Computed values

At the PBE0-D3(BJ) level, the gas-phase reaction SiF3(hfac) → SiF3 + hfac (hfac: hexafluoroacetylacetonato) (remark: not checked against measurements) shows a bond dissociation enthalpy at 298 K of 435.3 kJ/mol and a reaction entropy at 298 K and 1 bar of 211 J/(mol K). At the r2SCAN meta-GGA level, tetragonal strontium niobium oxide Sr2Nb5O9 in P4/mmm (relaxed using the r2SCAN functional) shows a product ρλ of resistivity and mean free path (constant mean free path, along a) of 21.4 ×10⁻¹⁶ Ω m², a product ρλ of resistivity and mean free path (constant mean free path, along c) of 140 ×10⁻¹⁶ Ω m² and a product ρλ of resistivity and mean free path (constant mean free path, from the conductivity's mean over directions) of 29.9 ×10⁻¹⁶ Ω m².